Relaxed structures from a DFT study of Mn on Al's site at the As core of the 30° Shockley partial in AlAs (F-43m)

They can include metastable forms and reference structures, such as a clean host or a free molecule. Learned potentials proposed many of the starting structures, and made any amorphous part.

The host after the guest has left (288 Al and 288 As atoms), relaxed in r2SCAN:
576
Lattice="21.4726 -19.6914 0.9582 20.3661 19.6914 -0.876 0 0 16.0645" pbc="T T T"
As 12.516 9.405 -0.378
Al 14.849 10.22 -0.262
Al 28.779 10.263 -0.315
As 17.22 6.136 -0.209
As 24.191 6.138 -0.168
Al 19.54 6.95 -0.172
Al 26.495 6.971 -0.215
As 19.519 9.41 -0.19
As 26.474 9.42 -0.229
Al 21.84 10.23 -0.18
As 14.874 12.692 -0.243
As 21.847 12.688 -0.15
Al 17.21 13.502 -0.163
Al 24.166 13.516 -0.177
As 21.949 2.856 -0.086
Al 24.248 3.684 -0.101
As 17.266 15.966 -0.082
As 24.202 15.97 -0.108
Al 15.159 0.4 0.014
Al 22.082 0.402 0.04
Al 19.603 16.8 -0.048
As 12.884 -0.438 0.065
Al 12.984 -2.892 0.243
Al 26.893 -2.881 0.249
As 29.339 -6.971 0.39
Al 10.736 -6.202 0.444
As 10.72 -3.774 0.433
As 31.691 -3.626 0.403
Al 31.668 -6.121 0.485
As 8.414 -6.991 0.593
Al 6.152 -2.869 0.718
Al 34.045 -2.832 0.811
As 6.235 -0.411 0.845
Al 3.971 0.419 0.927
As 41.219 -0.426 1.065
Al 38.937 0.415 1.108
As 34.177 -0.371 1.163
As 4.251 2.873 1.197
Al 6.635 3.626 1.276
As 6.667 6.108 1.368
Al 34.543 3.77 1.475
As 34.591 6.209 1.517
Al 9.01 6.906 1.543
As 32.236 3.029 1.648
Al 11.348 10.242 1.609
As 9.46 -0.554 1.719
As 11.439 2.802 1.664
As 13.709 6.127 1.704
Al 29.947 7.042 1.674
As 29.941 9.478 1.682
Al 13.751 3.658 1.78
As 20.712 6.134 1.845
As 27.663 6.159 1.785
Al 16.036 6.944 1.784
Al 23.024 6.956 1.84
As 16.026 9.41 1.757
As 23 9.411 1.825
Al 18.353 10.226 1.815
Al 25.313 10.238 1.788
As 18.372 12.688 1.844
As 25.311 12.688 1.817
As 18.461 2.86 1.891
As 25.417 2.862 1.913
Al 20.772 3.676 1.91
Al 27.706 3.705 1.863
Al 20.699 13.512 1.867
As 20.752 15.972 1.944
Al 23.083 16.809 1.926
As 30.077 -0.439 1.98
Al 11.639 0.351 2.038
Al 18.597 0.405 2.04
Al 25.543 0.407 2.05
As 16.296 -0.412 2.063
As 23.252 -0.425 2.062
As 18.749 -16.818 2.193
Al 21.074 -15.986 2.163
As 21.144 -13.527 2.242
As 21.082 -3.694 2.185
Al 16.422 -2.866 2.194
Al 23.393 -2.881 2.194
Al 16.537 -12.677 2.304
Al 23.472 -12.71 2.256
As 16.537 -10.228 2.331
As 23.493 -10.249 2.282
Al 18.852 -9.416 2.284
Al 25.823 -9.444 2.328
As 18.827 -6.963 2.268
As 25.813 -6.98 2.3
Al 21.141 -6.15 2.252
Al 14.177 -6.138 2.334
As 14.124 -3.688 2.276
As 28.094 -3.704 2.286
Al 30.41 -2.854 2.332
Al 32.203 0.677 2.303
Al 28.138 -6.168 2.373
Al 9.547 -2.853 2.42
As 30.499 -10.297 2.465
Al 11.891 -9.402 2.454
As 11.87 -6.957 2.473
As 32.842 -6.962 2.52
Al 7.255 -6.173 2.62
Al 35.184 -6.172 2.715
As 7.267 -3.738 2.687
As 35.241 -3.703 2.793
Al 37.598 -2.893 2.894
As 2.854 -0.418 2.949
Al 7.549 0.369 2.853
Al 0.566 0.415 3.003
As 37.799 -0.435 3.096
Al 35.513 0.384 3.162
As 7.812 2.816 3.301
As 35.668 2.857 3.425
Al 33.431 7.039 3.535
Al 10.184 3.577 3.603
As 10.182 6.07 3.585
As 12.517 9.406 3.639
Al 31.139 3.848 3.689
As 31.108 6.275 3.669
Al 12.51 6.923 3.69
Al 28.781 10.277 3.707
As 14.951 2.854 3.824
As 28.894 2.868 3.848
As 17.216 6.134 3.809
As 24.194 6.141 3.849
Al 19.537 6.95 3.845
Al 26.498 6.978 3.797
As 19.52 9.41 3.827
As 26.476 9.429 3.788
Al 14.85 10.22 3.754
Al 21.841 10.233 3.836
As 14.877 12.691 3.773
Al 24.174 13.521 3.842
As 21.949 2.858 3.93
Al 17.27 3.672 3.879
Al 24.25 3.685 3.913
As 21.853 12.692 3.867
Al 17.213 13.503 3.854
As 17.273 15.967 3.939
As 24.217 15.978 3.917
Al 28.997 0.396 4.023
Al 19.613 16.801 3.967
As 12.786 -0.421 4.116
As 19.782 -0.417 4.057
As 26.706 -0.425 4.077
Al 15.088 0.4 4.052
Al 22.082 0.403 4.054
As 22.228 -16.814 4.155
Al 17.609 -15.987 4.215
Al 24.57 -15.994 4.169
As 17.597 -3.688 4.205
As 24.581 -3.702 4.219
Al 19.902 -2.872 4.179
As 17.677 -13.527 4.29
As 24.635 -13.53 4.259
Al 19.996 -12.704 4.258
Al 26.977 -12.733 4.323
As 27.001 -10.259 4.344
As 20.01 -10.245 4.285
Al 15.376 -9.403 4.344
Al 22.331 -9.43 4.286
As 15.347 -6.955 4.332
As 22.314 -6.971 4.265
Al 24.635 -6.162 4.294
Al 17.657 -6.141 4.271
Al 12.939 -2.867 4.28
Al 26.895 -2.878 4.26
As 13.062 -10.212 4.438
As 29.347 -6.963 4.401
As 31.705 -3.601 4.393
Al 29.336 -9.448 4.45
Al 10.696 -6.101 4.484
Al 31.673 -6.101 4.492
As 10.636 -3.645 4.491
As 8.404 -6.974 4.616
Al 6.178 -2.879 4.736
Al 34.085 -2.87 4.803
As 6.359 -0.422 4.872
Al 32.287 0.677 4.9
Al 4.066 0.412 4.955
As 41.243 -0.425 5.079
Al 38.957 0.414 5.125
As 34.42 -0.45 5.2
As 4.256 2.873 5.214
Al 6.617 3.669 5.286
Al 34.579 3.777 5.447
As 6.662 6.139 5.383
As 34.605 6.214 5.507
Al 9.009 6.914 5.562
Al 11.348 10.244 5.623
As 11.405 2.788 5.679
As 32.294 3.007 5.66
As 13.7 6.114 5.724
Al 29.949 7.043 5.69
As 29.942 9.478 5.703
Al 13.729 3.641 5.799
Al 27.713 3.703 5.833
As 27.665 6.158 5.796
Al 16.027 6.938 5.801
As 16.022 9.405 5.774
As 23 9.413 5.841
Al 18.35 10.222 5.831
Al 25.313 10.24 5.806
As 25.313 12.691 5.84
As 18.461 2.86 5.906
As 25.423 2.862 5.924
Al 20.771 3.677 5.925
As 20.711 6.135 5.861
Al 23.023 6.957 5.854
As 18.372 12.686 5.861
Al 20.699 13.511 5.883
Al 23.084 16.812 5.946
As 30.306 -0.36 6.029
Al 18.602 0.404 6.045
As 20.754 15.972 5.963
As 16.305 -0.418 6.06
As 23.261 -0.424 6.077
Al 11.592 0.346 6.147
Al 25.552 0.408 6.063
As 18.757 -16.817 6.202
Al 21.084 -15.988 6.174
As 21.086 -3.693 6.195
Al 16.419 -2.87 6.203
Al 23.397 -2.88 6.206
As 21.15 -13.527 6.255
Al 16.548 -12.673 6.308
Al 23.479 -12.709 6.268
As 16.543 -10.225 6.336
As 23.5 -10.245 6.296
Al 18.857 -9.414 6.295
Al 25.831 -9.438 6.341
As 18.831 -6.961 6.276
As 25.826 -6.969 6.314
Al 14.177 -6.143 6.344
Al 21.145 -6.149 6.264
As 14.121 -3.696 6.28
As 28.128 -3.677 6.292
Al 30.449 -2.81 6.327
Al 28.154 -6.15 6.383
As 30.499 -10.29 6.482
Al 11.891 -9.402 6.453
As 11.867 -6.957 6.463
As 32.84 -6.958 6.53
Al 7.258 -6.168 6.65
Al 9.563 -2.846 6.611
Al 35.187 -6.186 6.735
As 7.272 -3.73 6.729
As 35.244 -3.718 6.816
Al 37.598 -2.895 6.913
Al 7.49 0.399 6.942
As 2.875 -0.414 6.954
Al 0.582 0.415 7.014
As 37.813 -0.434 7.131
Al 35.555 0.45 7.173
As 9.647 -0.527 7.256
As 7.77 2.851 7.31
As 35.69 2.899 7.431
Al 33.442 7.017 7.526
Al 10.155 3.565 7.617
Al 31.115 3.797 7.647
As 10.175 6.062 7.603
As 31.123 6.229 7.672
Al 12.502 6.916 7.706
As 12.514 9.402 7.655
Al 28.778 10.261 7.727
As 14.954 2.84 7.838
As 17.213 6.133 7.825
Al 26.496 6.969 7.806
As 19.516 9.409 7.843
As 26.473 9.419 7.803
Al 14.848 10.213 7.773
As 14.876 12.684 7.795
As 21.953 2.857 7.942
As 28.867 2.893 7.857
Al 17.268 3.672 7.893
Al 24.252 3.685 7.92
As 24.192 6.139 7.863
Al 19.534 6.949 7.86
Al 21.837 10.231 7.852
As 21.846 12.689 7.885
Al 17.211 13.498 7.871
Al 24.166 13.518 7.861
As 24.202 15.974 7.942
Al 29.047 0.45 7.976
As 17.269 15.964 7.957
Al 19.609 16.799 7.984
As 19.796 -0.418 8.061
As 26.764 -0.419 8.077
Al 15.169 0.387 8.082
Al 22.091 0.402 8.063
As 22.227 -16.814 8.173
Al 17.639 -15.973 8.229
Al 24.569 -15.995 8.187
As 17.607 -3.695 8.209
As 24.595 -3.694 8.232
Al 19.91 -2.873 8.189
As 12.897 -0.444 8.15
As 17.684 -13.516 8.303
As 24.634 -13.53 8.276
Al 20.004 -12.697 8.271
Al 26.973 -12.726 8.344
As 20.014 -10.239 8.299
Al 22.336 -9.425 8.3
As 15.355 -6.97 8.336
As 22.32 -6.965 8.279
Al 24.643 -6.157 8.307
Al 17.662 -6.147 8.281
Al 12.98 -2.892 8.311
Al 26.915 -2.877 8.264
As 26.998 -10.254 8.363
As 13.067 -10.238 8.43
Al 15.379 -9.417 8.352
As 29.343 -6.963 8.417
As 31.69 -3.616 8.406
Al 29.334 -9.448 8.467
Al 10.734 -6.203 8.524
Al 31.671 -6.117 8.508
As 8.411 -6.994 8.637
As 10.711 -3.777 8.558
Al 6.156 -2.876 8.761
Al 34.053 -2.905 8.807
As 6.271 -0.414 8.929
Al 3.998 0.418 9.008
As 34.322 -0.432 9.129
As 41.244 -0.427 9.091
Al 38.964 0.419 9.146
As 4.238 2.877 9.243
Al 6.601 3.673 9.311
As 6.655 6.141 9.409
Al 32.257 0.668 9.547
Al 34.608 3.786 9.461
As 34.597 6.217 9.523
Al 9.005 6.913 9.578
Al 11.346 10.241 9.639
As 11.389 2.754 9.689
As 32.28 3.043 9.672
As 13.692 6.097 9.737
Al 29.954 7.011 9.696
As 29.948 9.446 9.713
Al 13.726 3.618 9.81
As 27.661 6.157 9.812
Al 16.022 6.928 9.818
As 16.017 9.397 9.793
Al 18.345 10.217 9.848
Al 25.307 10.228 9.819
As 18.469 2.86 9.916
As 25.415 2.858 9.937
Al 20.776 3.68 9.936
Al 27.695 3.71 9.858
As 20.711 6.135 9.874
Al 23.022 6.955 9.868
As 22.995 9.408 9.856
As 18.364 12.681 9.88
As 25.302 12.676 9.855
Al 20.691 13.505 9.901
As 20.737 15.966 9.983
Al 23.062 16.807 9.966
As 16.377 -0.43 10.077
As 23.276 -0.423 10.085
As 30.195 -0.412 10.082
Al 11.605 0.31 10.123
Al 18.649 0.407 10.061
Al 25.573 0.407 10.064
As 18.76 -16.813 10.225
Al 21.086 -15.984 10.194
As 21.091 -3.691 10.209
Al 16.455 -2.884 10.22
Al 23.404 -2.879 10.219
As 21.148 -13.523 10.273
Al 16.549 -12.675 10.323
Al 23.478 -12.707 10.285
As 23.497 -10.244 10.313
Al 18.856 -9.415 10.31
As 18.831 -6.961 10.292
As 25.822 -6.971 10.333
Al 21.147 -6.148 10.279
As 14.169 -3.73 10.294
As 28.118 -3.685 10.314
As 16.54 -10.228 10.353
Al 25.828 -9.439 10.363
Al 14.201 -6.176 10.36
Al 28.15 -6.16 10.403
Al 30.452 -2.879 10.367
As 30.496 -10.291 10.499
Al 11.912 -9.476 10.466
As 11.915 -7.052 10.478
As 32.837 -6.962 10.549
Al 9.566 -3.025 10.62
Al 7.248 -6.2 10.662
As 7.242 -3.763 10.745
Al 35.181 -6.181 10.75
As 35.228 -3.704 10.831
Al 37.587 -2.897 10.925
As 2.813 -0.42 10.988
Al 0.536 0.419 11.042
Al 7.35 0.402 11.006
As 37.755 -0.428 11.125
As 9.54 -0.627 11.237
Al 35.494 0.466 11.18
As 7.775 2.834 11.328
As 35.672 2.905 11.458
Al 10.172 3.561 11.635
As 10.175 6.057 11.617
Al 33.448 7.004 11.563
Al 31.087 3.799 11.708
As 31.122 6.225 11.695
Al 12.504 6.915 11.719
As 12.512 9.4 11.669
Al 28.778 10.242 11.736
As 14.967 2.843 11.848
As 17.218 6.132 11.839
Al 26.491 6.968 11.825
As 26.47 9.414 11.818
Al 14.844 10.218 11.789
As 14.867 12.693 11.812
As 28.845 2.893 11.881
Al 17.281 3.673 11.905
Al 24.244 3.685 11.937
As 24.188 6.137 11.877
Al 19.538 6.948 11.876
As 19.516 9.406 11.859
Al 21.836 10.226 11.868
As 21.842 12.683 11.901
Al 17.204 13.501 11.887
Al 24.161 13.508 11.876
As 21.948 2.856 11.956
As 17.253 15.968 11.974
As 24.187 15.962 11.953
Al 19.592 16.8 12.001
As 12.966 -0.468 12.08
As 19.805 -0.42 12.088
As 26.732 -0.427 12.104
Al 15.217 0.393 12.059
Al 22.096 0.402 12.076
Al 28.997 0.458 12.063
As 22.217 -16.812 12.198
Al 17.633 -15.972 12.249
Al 24.558 -15.988 12.214
As 17.619 -3.699 12.237
Al 19.919 -2.875 12.209
As 17.675 -13.516 12.323
As 24.627 -13.526 12.296
Al 19.998 -12.697 12.288
As 20.008 -10.239 12.318
Al 22.331 -9.426 12.318
As 22.314 -6.966 12.297
Al 17.669 -6.151 12.304
Al 24.638 -6.16 12.326
As 24.588 -3.697 12.251
Al 13.016 -2.922 12.304
Al 26.907 -2.885 12.293
Al 26.971 -12.734 12.373
As 26.996 -10.26 12.385
Al 15.381 -9.425 12.376
As 15.363 -6.979 12.365
As 29.339 -6.968 12.438
As 31.686 -3.628 12.445
As 13.072 -10.256 12.468
Al 29.331 -9.453 12.486
Al 10.758 -6.306 12.508
Al 31.668 -6.13 12.532
As 10.782 -3.903 12.514
As 8.411 -7.014 12.646
Al 6.131 -2.884 12.776
Al 34.048 -2.899 12.84
As 6.182 -0.424 12.981
Al 3.936 0.427 13.026
As 41.186 -0.423 13.108
As 34.293 -0.421 13.161
Al 38.901 0.419 13.166
As 4.238 2.878 13.26
Al 6.617 3.64 13.346
As 6.66 6.116 13.43
Al 34.597 3.783 13.509
As 34.593 6.214 13.562
Al 9.006 6.904 13.597
Al 32.243 0.671 13.707
As 11.444 2.795 13.701
As 32.267 3.049 13.714
Al 29.948 7.018 13.721
As 29.946 9.452 13.728
Al 11.346 10.237 13.657
As 9.605 -0.635 13.821
Al 13.762 3.656 13.822
As 13.708 6.124 13.751
As 27.656 6.161 13.829
Al 16.035 6.942 13.832
As 16.022 9.407 13.806
Al 25.312 10.231 13.837
As 18.469 2.86 13.935
Al 27.679 3.716 13.894
As 20.713 6.134 13.892
Al 23.024 6.954 13.887
As 22.999 9.409 13.873
Al 18.35 10.221 13.863
As 18.365 12.683 13.892
As 25.311 12.681 13.867
Al 20.691 13.505 13.915
As 25.401 2.859 13.953
Al 20.777 3.678 13.955
As 20.733 15.964 13.993
Al 23.055 16.803 13.978
As 16.352 -0.423 14.101
As 23.246 -0.428 14.104
As 30.167 -0.423 14.11
Al 11.807 0.365 14.052
Al 18.636 0.406 14.083
Al 25.532 0.406 14.087
As 18.74 -16.815 14.246
Al 21.07 -15.983 14.213
As 21.085 -3.695 14.233
Al 16.453 -2.877 14.238
Al 23.395 -2.882 14.241
As 21.139 -13.524 14.291
Al 23.47 -12.707 14.305
As 23.493 -10.245 14.33
Al 18.853 -9.417 14.332
As 18.828 -6.963 14.317
Al 21.142 -6.151 14.3
As 14.167 -3.721 14.319
As 28.109 -3.69 14.339
Al 16.544 -12.676 14.351
As 16.536 -10.229 14.38
Al 25.825 -9.442 14.381
As 25.817 -6.974 14.35
Al 14.198 -6.17 14.379
Al 28.145 -6.164 14.425
Al 30.442 -2.886 14.406
As 30.496 -10.299 14.515
Al 11.911 -9.47 14.5
As 11.911 -7.045 14.515
Al 9.599 -3.023 14.468
As 32.837 -6.966 14.57
Al 7.257 -6.186 14.671
As 7.268 -3.743 14.741
Al 35.176 -6.169 14.772
As 35.216 -3.691 14.864
Al 37.577 -2.891 14.948
Al 7.554 0.33 14.945
As 2.776 -0.425 14.998
Al 0.511 0.422 15.048
As 37.722 -0.424 15.16
Al 35.443 0.45 15.277
As 7.835 2.783 15.34
As 35.659 2.898 15.497
As 10.186 6.059 15.631
Al 33.434 7.016 15.599
Al 10.204 3.563 15.659
As 31.109 6.24 15.714
Al 12.511 6.922 15.737
Al 31.078 3.811 15.757
As 14.964 2.855 15.868
As 28.834 2.891 15.894
Al 17.28 3.675 15.924
As 19.785 -0.418 16.115
As 26.685 -0.428 16.105
Al 28.947 0.448 16.071
As 22.213 -16.811 16.208
Al 24.556 -15.988 16.228
Al 19.908 -2.873 16.231
Al 17.615 -15.977 16.274
As 17.672 -13.52 16.345
As 24.626 -13.526 16.31
Al 19.993 -12.701 16.309
As 20.007 -10.243 16.336
Al 22.329 -9.43 16.336
As 22.311 -6.97 16.315
Al 24.633 -6.163 16.344
Al 17.66 -6.145 16.325
As 17.604 -3.691 16.262
As 24.578 -3.702 16.269
Al 26.972 -12.738 16.385
As 26.997 -10.264 16.398
Al 15.375 -9.414 16.4
As 15.351 -6.966 16.392
As 13.064 -10.237 16.505
Al 29.332 -9.455 16.501
